elementary step SiH2I2* → SiH2I* + I* on the Si termination of tetragonal WSi2(112) at 6.4 nm⁻² Br precoverage, surface cell area 1.24 nm²
functional: harmonic transition-state theory on optB88-vdW//rev-vdW-DF2
remark: the same calculation in rev-vdW-DF2 missed its lab check on clean surfaces' barriers; the surface itself rearranges; the layer rearranges into a higher form than its reference, and a lower one may exist; the layer has a lower arrangement that the search missed
common logarithm of the rate constant of the back reaction in s⁻¹ per site, at 300 °C and unit coverages: -1.3

OH-terminated m-HfO2(-111) (terminal OH: 2.3 nm⁻², bridging OH: 2.3 nm⁻²), Si atom (bonded to O and 3 C) of intact adsorbed SiMe3(OH), adsorbed at an areal density of 0.76/nm²
functional: r²SCAN ΔSCF on r²SCAN+rVV10 geometries
remark: not checked against measurements
core-level Si 2p3/2 binding-energy shift (relative to Si bonded to O and 3 C in gaseous SiMe3(OH)): -0.28 eV
initial-state part of the Si 2p3/2 shift (relative to Si bonded to O and 3 C in gaseous SiMe3(OH)): 0.78 eV
final-state (screening) part of the Si 2p3/2 shift (relative to Si bonded to O and 3 C in gaseous SiMe3(OH)): -1.06 eV

nonpolar orthorhombic Pbcn Hf0.5Zr0.5O2 co-doped with 12.5% Ta on the cation sublattice and 6.25% N on the anion sublattice, 0 GPa, Hf14Zr14Ta4O60N4 quasirandom supercell, single configuration
functional: HSE06 on r²SCAN+rVV10 geometries
remark: not checked against measurements
E_HOMO − E_HOMO(polar Pca2_1 phase), anion-aligned: -0.12 eV
CBM relative to the polar Pca21 phase's CBM, anion-aligned: 0.35 eV

β-Ga2O3, Mg_{Ga}–N_{O} center, charge +3, at a 6-fold site of Ga and a 3-fold site of O, C1 symmetry, local vibrational mode: the 2nd highest of 2, an asymmetric O-N-O stretch
functional: r2SCAN meta-GGA
remark: its lab check passed, but had no case like this
ω_harm: 961 cm^-1
ν̃_harm (¹⁴N → ¹⁵N at the defect's N): 940 cm^-1

XeF2 adsorbed on Ge(100)-(2×1), with one OH and one H on each dimer, and every OH on the same side of the row, coverage 0.78 per nm², reacted: split into Xe (unbound) and 2 × F (on Ge), 2 Xe-F bonds opened
functional: ωB97M-V//r²SCAN+rVV10
remark: not checked against measurements; other products may be lower
reactive adsorption energy from the gas (negative if exothermic): -6.00 eV

amorphous Ga-Zn oxide (Ga:Zn = 1:1), random atom, defect-free
functional: LAK ΔSCF on r²SCAN geometries
remark: not checked against measurements; a learned potential made the glass
1-standard-deviation spread of the Zn 2p XPS chemical shift over 16 sites: 0.42 eV
average Zn 2p chemical shift for zinc bonded to 4 O (11 sites, relative to the mean zinc binding energy in the defect-free film): 0.11 eV
average Zn 2p chemical shift for zinc bonded to 5 O (3 sites, relative to the mean zinc binding energy in the defect-free film): -0.15 eV

LaAlO3 with an amorphous structure, reaction Al-O + H2O → Al-OH + H-O of one molecule with one Al-O bond, at one 1.76 Å bond picked for a low transition state and for a low product, with the attacked Al bonded to 4 O, and the leaving O to 2 Al and 1 La at angles of 95° and 121° to the bond, in the product
functional: r²SCAN+rVV10
remark: a learned potential made the glass; other bonds change too; the attacked bond doesn't fully break
Bader charge on the attacked Al atom: 2.50 e
net Bader charge on the departing O: -1.56 e
Bader charge on the O atom of the molecule: -1.45 e
Bader charge on the transferred H atom: 0.67 e

hexagonal GaN, Al_{Ga}–F_{i} center, charge state 0, total spin 1/2, point group approx. Cs
functional: DD-PBE0 on HSE06 geometries
remark: this charge is never the stable one
total spin population on the Al atoms: 0.00 electrons
total spin population on the F atoms: 0.08 electrons
total spin population on the Ga atoms: -0.01 electrons
total spin population on the N atoms: 0.93 electrons